Calculated properties

Bi2O2Te (I4/mmm), +4.5% shear strain between [100] and [001]
functional: HSE
computed lowest direct bandgap: 1.708 eV
E_strain: 3.477 meV atom⁻¹
shear stress τ: 1.236 GPa

Sc5IrIn4 (P4/mmm), +0.5% biaxial strain in the (001) plane
functional: LAK
DOS within ~0.2 eV of E_F: 0.733 states/eV per atom

Cu2CoSnS4 (I-42m)
functional: DFT-LDA
remark: not the ground state
net magnetic moment μ: 0.32 Bohr magnetons per atom

Ge2TeS3 (C2), -1% uniaxial strain along [010]
functional: HSE
onset energy of strong light absorption (abs. coeff. 10/μm): 3.179 eV
optical reflectivity at a wavelength of 589 nm: 19.86 %
index of refraction n for 589 nm light: 2.608
optical constant k at λ = 589 nm: 0.000
index of refraction n for 193 nm light: 2.101
optical constant k at λ = 193 nm: 1.808

Al8Cu3Ru (C222), +3.6% biaxial strain in the (010) plane
functional: r²SCAN
remark: doubtful
E_strain: 15.58 meV atom⁻¹

AuCdF5 (P-1), -1.5% biaxial strain in the (001) plane
functional: CAM-B3LYP
computed lowest direct bandgap: 7.879 eV

Ga2Ti (Cmmm), -1.2% uniaxial strain along [010]
functional: r2SCAN-L
DOS within ~0.2 eV of E_F: 0.387 states/eV per atom

Zr6Ag7F31 (R-3), +0.5% uniaxial strain along [11-20]
functional: r2SCAN+rVV10+SOC
computed lowest direct bandgap: 3.143 eV

Al5Mn2Sc (I4/mmm), +0.8% biaxial strain in the (001) plane
functional: PET-OMat-S (machine-learned potential)
cell volume per atom: 15.4 A^3/atom

Ti7Te (Fm-3m)
functional: MACE-MPA-0 (machine-learned potential)
cell volume per atom: 17.3 A^3/atom

SnSr2S3 (C2/c)
functional: MACE-MPA-0 (machine-learned potential)
B_0: 43 GPa

Ir6TiHf3 (Amm2)
functional: GGA-PBEsol
cell volume per atom: 16.2 A^3/atom